Computed values

Within LAK ΔSCF on r²SCAN geometries, a Zn atom (neighbours O at 1.91, 1.92 and 2.02 Å; H at 1.74 Å; nearest metal In at 3.12 Å; 1.74 Å from the defect) at an O vacancy holding one H (charge -1; as H on metal; the missing O was bonded to 3 In and 1 Zn; nearest metals Zn at 1.8 Å, In at 1.8 Å, In at 2.2 Å, Zn at 2.9 Å and In at 3.2 Å) in amorphous In-Zn mixed oxide with a molar In-to-Zn ratio of 2:1 (remark: not checked against measurements; a learned potential made the glass; it may ionize in a larger cell; metals trap two of the electrons, and in HSE06 such forms are almost never as stable as charge +1; without the cell's charged background, about 0.2 eV higher per unit of positive charge) is found to have a Zn 2p XPS binding energy shift vs. the mean over Zn atoms in the defect-free film of 0.25 eV. Within r²SCAN ΔSCF, an In atom (with a share of the trapped electrons; neighbours O at 2.16, 2.16, 2.20 and 2.25 Å; nearest metal Ga at 2.65 Å; 1.69 Å from the defect) at an O vacancy (charge 0; the missing O was bonded to 3 In and 1 Ga; nearest metals In at 1.7 Å, Ga at 1.8 Å, In at 2.4 Å, In at 2.6 Å and Zn at 3.3 Å) in InGaZnO4 (amorphous, low density, 5.53 g/cm³) (remark: not checked against measurements; a learned potential made the glass) is found to have an In 3d XPS binding energy shift vs. the mean over In atoms in the defect-free film of -0.45 eV. Mo(C2H4)(CO)2 → Mo(CO)2 + C2H4 (gas phase) was studied in ωB97M-V//ωB97X-D3(BJ) (remark: not checked against measurements; a ground state's spin is unsure), where its bond strength (BDE, 0 K) equals 1.86 eV. The reaction SiH2Cl2(g) → SiHCl2* + H* (dissociative adsorption) at the two atoms of one dimer (bare Si and bare Si) on clean silicon (001) 2×1 surface with one tin atom in the nearest like top-layer site not bonded to the site (2.36 nm² cell) was studied in r²SCAN+rVV10, where its zero-point vibrational energy (ZPVE) correction to the barrier height, measured from the adsorbed state equals -0.02 eV, its zero-point energy correction to the transition-state energy relative to the separated reactants equals -0.01 eV, its ZPE shift of the initial-state adsorption energy (before reaction) equals 0.01 eV and its ΔE_ZPE of the product state, referenced to the separated reactants equals 0.02 eV. Within rev-vdW-DF2, Mo/N-terminated β-Mo2N(001) with adsorbed Mo(NH3)(PF3)2 (remark: some starts fell apart, so it may be short-lived) is found to have a Mo–N bond distance in the adsorbate of 2.27 Å. Within PBE0-D4//rev-vdW-DF2, solid Os3(CO)12 (molecular crystal, space group P21/c, 4 formula units per primitive cell) (remark: the same calculation in rev-vdW-DF2 missed its lab check on differences between like compounds; melting and decomposition are ignored; this method overstates metal-organics' vapor pressures, on average over tenfold) is found to have a log10 of the vapor pressure in Pa at 25 °C of -2.8, a log10 of the vapor pressure in Pa at 75 °C of 0.3, a log10 of the vapor pressure in Pa at 125 °C of 2.6 and a T_subl at p_sat = 1 Torr of 388 K. Within CCSD(T)-corrected RPA+rSE//r²SCAN+rVV10, SiMe3Cl adsorbed on Si(100)-(2×1), with one H on each dimer atom (coverage 0.85 per nm², intact) (remark: not checked against measurements) is found to have a binding energy to the surface (negative if bound) of -0.30 eV. Within r²SCAN-D4//ωB97X-D3(BJ), the MoCl4(NCO) + Cl channel of gas-phase MoCl5(NCO) dissociation (remark: not checked against measurements) is found to have a bond strength (BDE, 0 K) of 1.81 eV. Within r2SCAN, regular O site near the interface between amorphous InGaZnO4 and amorphous HfO2 on top of it (1.4 Å into the amorphous InGaZnO4 from interface 1, total charge +1, reaction: O-H → H on another O, sought towards the channel's middle) (remark: one path at one site in one model; the products have a lower arrangement; only H's modes are counted, with one too many at the saddle; not checked against measurements) is found to have a ΔE_ZPE‡ (forward, H) of -0.098 eV, a zero-point correction to the forward migration or reaction barrier for ²H of -0.069 eV, a change in reverse barrier height due to zero-point energy, H case of -0.063 eV, a ΔZPE‡_rev (D) of -0.045 eV, a zero-point energy correction to the reaction energy, with hydrogen of -0.035 eV and a reaction ZPE change, products minus reactants, with D of -0.025 eV. Mn on Si's site in beta-Si3N4 in P63/m (charge -2, 5 unpaired electrons, no free-carrier scattering, 1e20 defects/cm³, averaged over directions) was studied in r²SCAN + T-matrix and Boltzmann transport (remark: this method missed its lab check on dopants that give free carriers; the defect's scattering is probably a little low; leaves out scattering by the defect's spin or reorientation; may not be converged in the phonon mesh; this method makes the pure crystal's conductivity far too high), where its kL (T = 300 K, boundary scattering length 20 nm) equals 16.0 W m-1 K-1, its kL (T = 300 K, boundary scattering length 100 nm) equals 27.7 W m-1 K-1 and its kL (T = 300 K, boundary scattering length 1000 nm) equals 44.4 W m-1 K-1. the reaction Ti(CH3)* → Ti* + CH3* on Al-terminated γ-TiAl(110) was studied in harmonic transition-state theory on RPBE//rev-vdW-DF2 (remark: may include the slab's own magnetism), where its log10 k_fwd (s⁻¹) at 200 °C equals 4.4, its log10 k_fwd (s⁻¹) at 300 °C equals 6.0 and its log10 k_fwd (s⁻¹) at 400 °C equals 7.2. Within r²SCAN ΔSCF on r²SCAN+rVV10 geometries, a C atom (in C2H4O2; bonded to 3 H and C) of reacted acetic acid (turned into C3H7O2 (with CH3 from the slab, on Si)) on amorphous SiO2 with 2.1 OSiMe3 and 2.1 OH per nm² (coverage 0.69 per nm²) (remark: not checked against measurements; one small patch, and a learned potential made the glass; the surface is metastable, as it has a lower form; other products may be lower) is found to have a ΔBE(C 1s) vs. C bonded to 3 H and C in AcOH(g) of -1.89 eV, an initial-state C 1s CLS vs. C with 3 H and one C as nearest neighbors in AcOH vapor of -0.99 eV and a final-state contribution to the C 1s core-level shift relative to C bonded to 3 H and C in gas-phase AcOH of -0.90 eV.